{"compound": "Sc₃BiSe₄S₂", "space_group": "P2₁/m", "method": "GGA-PBEsol", "volume [Å³ per atom]": 22.2}